DFT results

According to r2SCAN meta-GGA, a Ga atom (bonded to 4 O; 3.74 Å from the defect) at interstitial H (charge -1; as a hydroxyl; nearest metals Zn at 2.4 Å, In at 2.7 Å, In at 2.8 Å, Zn at 2.9 Å and In at 2.9 Å) in reduced-density amorphous InGaZnO4 (ρ = 4.75 g cm⁻³) (remark: not checked against measurements; a learned potential made the glass; metals trap two of the electrons, and in HSE06 such forms are almost never as stable as charge +1; includes a lasting rearrangement of the glass; without the cell's charged background, about 0.2 eV higher per unit of positive charge; with the core hole its sign may differ) has an initial-state Ga 1s binding-energy shift (relative to its element's mean in the defect-free film) of 0.04 eV and an initial-state Ga 1s binding-energy shift (relative to the same atom without the defect) of -0.19 eV.